DFT results

In5Nb2(100) (space group #127), film thickness 5.0 Å | HSE06 | DOS near EF (about ±0.2 eV): 0.540 states/eV per atom
Y2Ni2Ga (space group Immm), (100) surface, 6.2 Å film | vdW-DF-cx | DOS near EF (about ±0.2 eV): 0.817 states/eV per atom
beta-Co(111), film thickness 10.0 Å | HSE06 | DOS near EF (about ±0.2 eV): 0.251 states/eV per atom | spin polarisation near the Fermi level: -13.13 % | largest atomic spin magnetic moment: 2.107 Bohr magnetons
Ta3Al (space group Cmcm), (001) surface, 4.7 Å film | HSE06 | DOS near EF (about ±0.2 eV): 0.879 states/eV per atom
EuCdPb (space group P63mc), (11-20) surface, 7.5 Å film | HSEsol | DOS near EF (about ±0.2 eV): 0.260 states/eV per atom | spin polarisation near the Fermi level: 9.34 % | largest atomic spin magnetic moment: 7.018 Bohr magnetons
CdCuGd(10-10) (space group #189), film thickness 6.4 Å | HSE06 | DOS near EF (about ±0.2 eV): 0.627 states/eV per atom | spin polarisation near the Fermi level: 34.85 % | largest atomic spin magnetic moment: 7.464 Bohr magnetons
Ti2CO, thin film exposing the (110) face, ca. 8 Å thick, outermost titanium exchanged for manganese | HSE06 | DOS near EF (about ±0.2 eV): 0.202 states/eV per atom | spin polarisation near the Fermi level: -47.60 %
Au3Pd (space group #194) | optB86b-vdW | DOS near EF (about ±0.2 eV): 0.322 states/eV per atom
MoTa7(11-20) (space group #166), film thickness 11.5 Å | rev-vdW-DF2 | DOS near EF (about ±0.2 eV): 1.176 states/eV per atom
UPd2Ge2 (space group I4/mmm), (100) surface, 8.2 Å film | LDA (remark: not the ground state) | DOS near EF (about ±0.2 eV): 2.265 states/eV per atom | spin polarisation near the Fermi level: 65.88 %
Ta2MoS5Se (space group Cm), sheet, 2 layers | rVV10 | DOS near EF (about ±0.2 eV): 0.659 states/eV per atom
Al3Cu2Rh (space group #164) | r2SCAN | DOS near EF (about ±0.2 eV): 0.217 states/eV per atom
Al3Pt2Rh(110) (space group #123), film thickness 10.3 Å | PBEsol | DOS near EF (about ±0.2 eV): 0.307 states/eV per atom
BaPdGe2 (space group R-3m), (11-20) surface, 12.8 Å film | r²SCAN+SOC | DOS near EF (about ±0.2 eV): 0.426 states/eV per atom
AuPd4Sc5(101) (space group #123), film thickness 12.8 Å | LDA | DOS near EF (about ±0.2 eV): 0.758 states/eV per atom
AuPt2Ba6 (space group #162) | BEEF-vdW | DOS near EF (about ±0.2 eV): 0.659 states/eV per atom
NiAu2Zn2, (001) film, about 11 Å thick (on the ordered crystal's own axes), with Cu for the outermost Zn | r2SCAN | DOS near EF (about ±0.2 eV): 0.381 states/eV per atom
Au2Ag (space group I4/mmm), (001) surface, 12.3 Å film | PBEsol (remark: doubtful: the k-mesh, or the interpolation on it, may be too coarse) | DOS near EF (about ±0.2 eV): 0.300 states/eV per atom
Sn2Cu3Ni6Sb(10-10) (space group #164), film thickness 3.6 Å | r²SCAN+rVV10 | DOS near EF (about ±0.2 eV): 0.622 states/eV per atom
GaMoTa2(110) (space group #123), film thickness 4.7 Å | rMS-RPBEl | DOS near EF (about ±0.2 eV): 0.822 states/eV per atom
AlGa2Zr6, thin film exposing the (10-10) face, roughly 13 angstroms thick, using the ordered phase's crystallographic axes, outermost gallium atoms replaced by silicon | WC | DOS near EF (about ±0.2 eV): 1.237 states/eV per atom
TiNi4P2 (space group P42/mnm), (001) surface, 3.5 Å film | r2SCAN | DOS near EF (about ±0.2 eV): 0.969 states/eV per atom
AlAuTa2(110) (space group #99), film thickness 10.1 Å | r²SCAN+SOC | DOS near EF (about ±0.2 eV): 0.582 states/eV per atom
NiPt2Co(11-20) (space group #166), film thickness 8.0 Å | PBEsol | DOS near EF (about ±0.2 eV): 1.318 states/eV per atom | spin polarisation near the Fermi level: -58.35 % | largest atomic spin magnetic moment: 2.095 Bohr magnetons